Within HSE06 hybrid DFT, Ru substituting for Ge in thortveitite-type Sc2Ge2O7 (C2/m) (1 in 6) is found to have a theoretical widest DOS gap near the Fermi level E$_F$ of 2.805 eV and a theoretical E$_{gap}$ (HOMO-LUMO) of 2.805 eV.
ilmenite CdSnO$_3$ was studied in PBEsol0, where its theoretical widest DOS gap near the Fermi level E$_F$ equals 3.395 eV and its theoretical E$_{gap}$ (HOMO-LUMO) equals 3.395 eV. As measured, it has a band gap of 3.07 eV (ilmenite).
Within vdW-DF2, a Se substitutional on Te (Se$_{Te}$) in orthorhombic Zn$_4$S$_3$Te (Amm2, no. 38) (site fraction 1/4) is found to have a theoretical widest DOS gap near the Fermi level E$_F$ of 0.800 eV and a theoretical E$_{gap}$ (HOMO-LUMO) of 0.800 eV.
trigonal ZrSn$_4$S$_2$Se$_8$ (P3m1, no. 156) was studied in HISS, where its theoretical widest DOS gap near the Fermi level E$_F$ equals 1.421 eV and its theoretical E$_{gap}$ (HOMO-LUMO) equals 1.421 eV.